Crystal  Space group  Case  lab value  Theory  Result
VO(SO4)  Cc  -  -  r²SCAN+U  net magnetic moment 0.00 μB/atom
NaScP2Se6  No. 163  gap: G0W0, wavelength: 365, thickness: 500  -  an independent-particle absorption spectrum (r²SCAN, shifted to G0W0's gap)  theoretical height of the onset of absorption above the band gap 0.02 eV; refractive index at 365 nm 2.97; birefringence at 365 nm 0.538
CsLiHg2S3  R3m  -  -  G0W0 with spin-orbit coupling  theoretical band gap 1.57 eV
Cs2RbCuO2  No. 136  -  -  r²SCAN+rVV10  volume 25.8 Å³/atom
RaOs2O6  No. 92  -  -  r2SCAN  density 9.15 g/cm³; energy above competing phases 18 meV/atom; cohesive energy 5.51 eV/atom
Mg3CdSe4  No. 215  -  -  HSE06  theoretical band gap 3.03 eV
NaBrF2  No. 12  -  -  HSE06  theoretical least direct gap 3.60 eV
CrTi2O5  No. 9  -  -  r²SCAN+U  largest atomic moment 2.43 μB; magnetisation 0.00 T; lead of parallel spins over the best other order -10.6 meV per magnetic atom
Cs13Fe2O5  No. 17  -  -  r2SCAN  net magnetic moment 0.04 μB/atom
PrRh2B2  No. 70  -  -  PBE  bulk modulus 167 GPa
BaLaCoO4  No. 107  -  -  r²SCAN+U  formation energy -2.64 eV/atom
LiBaNbSe4  No. 82  -  -  r²SCANh  volume 30.6 Å³/atom
Rb2CrCl4  No. 139  -  Rb2CrCl4 (phase not stated): density 2.91 g/cm³  r²SCAN+U+rVV10  density 3.07 g/cm³; energy above competing phases 12 meV/atom; states at Fermi level 0.11 per eV per atom
Ta4NbB4  No. 71  -  -  PBE  density 13.02 g/cm³; energy above competing phases 24 meV/atom; cohesive energy 7.88 eV/atom; states at Fermi level 0.27 per eV per atom
FrLaS2  No. 194  -  -  r²SCAN+rVV10  net magnetic moment 0.00 μB/atom
Tl4Ba3O5  No. 164  -  -  r²SCAN+rVV10  formation energy -1.74 eV/atom